First-principles data

When Y₅Ge₃C in P6₃/mcm is calculated with r2SCAN+rVV10, the mass density is 5.57 g/cm3, the E_compound − E_competing phases is 31 meV per atom, the cohesive energy per atom is 5.51 eV/atom and the density of states at the Fermi energy is 0.70 per eV per atom.

When a neutral vacant N site in Zr₆ON₂ in Pnnm (at the N-rich extreme) is calculated with r²SCAN, the formation energy E_f is 3.8 eV.

We ran r²SCAN on Cd₄ZnS₅ in P6₃mc and found that its ΔHf is -0.8 eV/atom.

When a neutral vacant O site in InRu₂O₆ in P3̄m1 (at the O-rich extreme) is calculated with r²SCAN, the formation energy E_f is 3.2 eV.

We ran r²SCAN on Si in an interstitial position in Cs₂K₂TeO₅ in P4₂/mnm (remark: with the framework broken) and found that its E_bind (single Si interstitial) is 3.39 eV.

We ran r²SCAN on CsAg in Pm-3m and found that its V/N is 44 A^3/atom.

We ran PBEsol on the (112) surface of Cr5Si3 in I4/mcm (no spin) and found that its work function is 4.4 eV.

We ran r²SCAN on TaNi₂Ru in Cmcm and found that its V/N is 13 A^3/atom.

When Sr₂FeAlO₆ in P4/mmm is calculated with r²SCAN, the highest magnetic moment on any atom is 2.69 μB, the magnetization is 0.38 T, the absolute DOS spin polarization at EF is 40 % and the energy advantage of parallel spin alignment over the best alternative arrangement is 9 meV per magnetic atom.

We ran r²SCAN on Sc₉Mg₃O₂ in P3̄m1 and found that its V/N is 20 A^3/atom.

When SrCu₂GeSe₄ in Ama2 is calculated with HSE06, the calculated band-gap energy is 1.7 eV.

We ran r²SCAN on Hf₃In₂N₂ in R3̄m and found that its V/N is 16 A^3/atom.